Calculated properties

rVV10 gives MoRu [P-6m2] a calculated VBM–CBM gap of 0.0 eV. As measured, Mo0.5Ru0.5 (alloy) has a band gap of 0 eV (a metal, no gap).
PBEsol gives ZrSnO4 [P21/c] a calculated VBM–CBM gap of 2.9 eV.
PBE+D3(BJ) predicts that monoclinic Hf₂TiSnS₈ [Cm, monoclinic] has a calculated VBM–CBM gap of 0.3 eV.
r2SCAN predicts that a (010)-oriented surface of monoclinic GeCSi₆ [Cm, monoclinic] (slab thickness = 9.1 Å) (remark: doubtful: the gap is so narrow that the bands may be crossed or inverted) has a calculated VBM–CBM gap of 0.0 eV.